Computed values

cubic GaZnRhSc in F-43m, #216 / r2SCAN / plasma frequency ωp: 5.06 eV / √⟨v_F²⟩: 6.70 ×10⁵ m/s / resistivity–mean free path product (ρλ): 12.9 ×10⁻¹⁶ Ω m²
trigonal CoBi2O6 in P321, #150 / r²SCAN+U / ΔHf: -1.09 eV atom⁻¹
triclinic NaAu(CN3S2)2·3H2O in P-1, #2 / r²SCAN+rVV10 / mean Bader effective charge QB of Na: 0.89 e / mean Bader effective charge QB of Au: 0.12 e / mean Bader effective charge QB of C: 0.09 e / mean Bader effective charge QB of O: -1.25 e / mean Bader effective charge QB of N: -0.45 e / mean Bader effective charge QB of H: 0.61 e
monoclinic CsHBrF in Pm, #6 / r²SCAN+rVV10 / VB1–VB2 splitting: 0.23 eV